- [PtBr(H₂O)₃]⁺(aq), singlet square-planar complex: B3LYP-D4/C-PCM with no outer waters bond distance between Pt and Br 2.427 angstrom, shortest Pt–O(water) distance 2.045 angstrom, largest Pt–Ow bond distance 2.114 angstrom